Simulation summary

Crystal; Space group; Case; Theory; Remark; Result
amorphous SiO2 with 4.1 OH per nm²; -; "(cyclopentadienyl)tris(dimethylamido)hafnium adsorbed on a full inhibitor layer of 1,2,4-triazole (bound by triazole + OH* → C2H2N3* + H2O; 3.4 per nm²), 1.45 nm² cell"; transition-state theory on r2SCAN+rVV10; "not checked against measurements; one patch of a glass that a learned potential made; the slab has a lower form; with estimated vibrations"; "Arrhenius activation energy of molecular desorption (250 °C) 0.80 eV; log10 of the prefactor of molecular desorption in s⁻¹ (250 °C) 19.1; log10 of the rate constant of molecular desorption in s⁻¹ (150 °C) 9.6; log10 of the rate constant of molecular desorption in s⁻¹ (250 °C) 11.4; log10 of the rate constant of molecular desorption in s⁻¹ (350 °C) 12.7"
monoclinic InGaZnO4; P2/m; O interstitial, cation-ordered cell, M = 0 μB at charge +2, M = 1 μB at charge +1; HISS; "from an extrapolated curve; such values missed their lab check"; "relaxation energy (charge +2, from the geometry of charge +1) 2.81 eV; relaxation energy (charge +1, from the geometry of charge +2) 4.99 eV"
clean Ru(0001) surface; -; "AlCl3 adsorbed on a full inhibitor layer of aniline (bound by aniline → C6H6N* + ½ H2; 1.9 per nm²), less one molecule per cell,, slab cell with a surface area of 1.57 nm²"; transition-state theory on rev-vdW-DF2//r2SCAN+rVV10; "not checked against measurements; with estimated vibrations"; "Arrhenius activation energy of molecular desorption (250 °C) 2.41 eV; log10 of the rate constant of molecular desorption in s⁻¹ (150 °C) -11.7; log10 of the rate constant of molecular desorption in s⁻¹ (250 °C) -6.2; log10 of the rate constant of molecular desorption in s⁻¹ (350 °C) -2.5"